Simulation summary

Within B3LYP-D4/C-PCM with 12 explicit outer waters, the [Mo(NH3)(OH)(H2O)4]²⁺ complex in water (octahedral, quartet) is found to have an average Mo–N distance for coordinated ammonia of 2.194 Å, a Mo–O(H) bond length (avg.) of 2.056 Å, an average Mo–O distance to the coordinated water molecules of 2.172 Å, a total number of HBs donated to the outer solvating waters of 10 and a number of H-bonds accepted from outer-shell waters of 4.